{"compound": "Ba2Ag(PO4)2", "space_group": "C2/m", "system": "at 600 K", "method": "DFT-r2SCAN", "κ_ph ∥ a [W/mK]": 1.6, "κ_L,b [W/mK]": 1.7, "LTC along the c-axis [W/mK]": 1.3}
{"compound": "Y2GeTe4", "space_group": "C2/m", "system": "evaluated at temperature T = 300 K", "method": "r2SCAN+rVV10", "lattice thermal conductivity κ_L [W/mK]": 0.86, "κ_L (isotopically pure) [W/mK]": 0.86, "phonon thermal conductivity for a grain size of 100 nm [W/mK]": 0.71, "thermal diffusivity of the lattice [mm²/s]": 0.69, "constant-volume heat capacity [MJ/(m³ K)]": 1.24, "heat-capacity-weighted mean anharmonic linewidth relative to frequency (%)": 6.0}